Computed values

- Si(100)-(2×1), with one H on each dimer atom, then modified (H replaced by F: 0.8 per nm²), recoil ejection of SiF from the surface, kick along the outward normal to the group SiF as a whole, which has 3 Si-Si bonds to the surface and whose Si lies 1.51 Å below the highest atom, 1.18 nm² cell at 0 K, one trajectory after a recoil of 8.685 eV: r²SCAN molecular dynamics kinetic energy of the SiF centre-of-mass motion normal to the surface after 103.3 fs 0.91 eV, kinetic energy of the SiF centre-of-mass motion normal to the surface after 131.8 fs 0.62 eV